Calculated properties

Calculations on Nb-doped stepped Mo(321) (one dopant atom on the Mo site 2.3 Å below the surface) with rev-vdW-DF2 yield a height of Nb above the clean surface's top atoms of -2.32 Å, a displacement of Nb from the lattice site of 0.00 Å, a distance from Nb to the nearest Mo of 2.59 Å, a Bader charge of Nb of 0.65 e and a largest displacement of a host atom of 0.09 Å. Calculations on the reaction AsH3(g) → AsH2* + H* (dissociative adsorption; AsH2 goes to the Ga atom and H to the As atom) at two bonded surface atoms (bare Ga and bare As) on −3.0% biaxially strained clean GaAs(110) (periodic surface cell, 1.27 nm²) with RPBE//r2SCAN+rVV10 (remark: r2SCAN+rVV10 missed its lab check on barriers) yield an activation barrier (from the adsorbed state) of 1.11 eV, a transition-state energy (relative to the separated reactants) of 1.10 eV and a reverse barrier of 0.59 eV. Calculations on the gas-phase reaction GaH2Me → GaHMe + H with a collision-limit estimate on ωB97M-V//PBE0-D3(BJ) (remark: not checked against measurements) yield a log10 of an upper bound on the high-pressure rate constant in s⁻¹ (200 °C) of -20.4, a log10 of an upper bound on the high-pressure rate constant in s⁻¹ (300 °C) of -13.9 and a log10 of an upper bound on the high-pressure rate constant in s⁻¹ (400 °C) of -9.3. With optB86b-vdW on r2SCAN geometries, we obtain for vacancy-assisted Cd migration in TiSi$_2$ (Fddd) (on the Si sublattice, in a pair with one Si vacancy, cell setting with a < b < c) (remark: not checked against measurements) a solute-vacancy binding energy (positive if they attract) of 0.53 eV. With HSE06, we obtain for P on Ge's site next to P on Si's site in zinc-blende SiGe (F-43m) (an ordered alloy, charge +1, spin 1/2, about C3v symmetry, nucleus: Ge with 4 Si at 2.40 Å, 5.98 Å from the atom with the most spin, mean of 3 alike) a net spin on the atom (in its Voronoi cell) of 0.012 electrons, a net s spin on the atom (in its PAW sphere) of 0.002 electrons and a net p spin on the atom (in its PAW sphere) of 0.004 electrons. Calculations on a Zn atom (bonded to 4 O; 2.75 Å from the defect) at an O vacancy (charge +2; the missing O was bonded to 3 In and 1 Zn; nearest metals Zn at 2.0 Å, In at 2.2 Å, In at 2.6 Å, Zn at 2.8 Å and In at 3.2 Å) in amorphous In-Ga-Zn-O (In:Ga:Zn = 2:1:2) with r²SCAN (remark: such values missed their lab check; a learned potential made the glass) yield a quadrupole coupling C_Q of ⁶⁷Zn of -26.5 MHz and a field-gradient asymmetry η of 0.80. With RPBE at r2SCAN's lattice, we obtain for a Ge–C defect pair (Ge$_{C}$–C$_{i}$) in diamond (C) (defect charge -2, Cs point symmetry) (remark: the defect has a further local mode, which wasn't calculated) a mean distance from C to 2 C neighbours (for the defect's C) of 1.355 Å. With LC-ωPBE-D3(BJ)/SMD//B3LYP-D4, we obtain for the cleavage of the Si(OH)$_2$-O Si-O bond in ring Si(OH)$_2$O(SiH$_2$O)$_2$ (strained-SiO$_2$ cluster model) by HF in the presence of HCl, in water (1 M pre-complexed etchant, +3 explicit H2O, associative route) (remark: this method missed its lab check) a Gibbs energy barrier at 25 °C (largest rise from the reactants or any minimum reached first) of 61.7 kJ/mol and a log10 of the Eyring rate per bond in s⁻¹ (25 °C, 1 mol/L of preassociated etchant) of 2.0.